Simulation summary

| Compound | Symmetry | System | Method | Remark | Formation energy [eV] |
|---|---|---|---|---|---|
| Sr3PtIn3Sn2 | P31m | neutral Sn on the In site, 27-atom supercell, referenced to the pure elements | r2SCAN+rVV10 | doubtful: it includes the strain energy of another functional's geometry | 0.03 |
| TiNb2 | I4/mmm | neutral Ti vacancy, 27-atom cell, Nb-rich | PET-MAD-S 1.6 (machine-learned potential) | - | 2.44 |
| Ag5Pb2O6 | P-31m | neutral Ag vacancy (6-fold site), 26-atom cell, from the pure elements | PBEsol | - | 0.52 |
| Hg7Se2Te5 | Cm | neutral Hg vacancy (site 7 of 7), 42-atom supercell, referenced to the pure elements | HSE06 | doubtful: it includes the strain energy of another functional's geometry | 2.35 |
| RuTlTeO6 | P312 | neutral He in an interstitial position, 27-atom supercell, referenced to the pure elements | PBEsol | - | 0.76 |
| BaAgI3 | C2/m | neutral I vacancy (next to 2 Ag), 30-atom cell, from the pure elements | WC | doubtful: it includes the strain energy of another functional's geometry | 3.84 |
| Ba3Sr | Cmcm | neutral Ba vacancy (next to 4 Ba and 4 Sr), 32-atom cell, Sr-rich | HSE06 | doubtful: it includes the strain energy of another functional's geometry | 1.00 |
| Rb2ZnGe | Cmcm | neutral Zn-on-Ge antisite, 32-atom cell, from the pure elements | WC | doubtful: it includes the strain energy of another functional's geometry | 1.90 |
| TlCdSbBr6 | P312 | neutral Br self-interstitial, 27-atom supercell, referenced to the pure elements | BLYP | doubtful: it includes the strain energy of another functional's geometry | 1.34 |
| Hf2ZrPd9 | P4/mmm | neutral H in an interstitial position, 24-atom supercell, referenced to the pure elements | PBEsol | - | 0.56 |
| Sr2Zn4AlGe3 | P-4m2 | neutral Sr vacancy, 30-atom supercell, referenced to the pure elements | r2SCAN | - | 3.12 |
| CaMg6Cu6 | P6/mmm | neutral Cu vacancy, 39-atom supercell, referenced to the pure elements | HSE06 | doubtful: it includes the strain energy of another functional's geometry | 0.89 |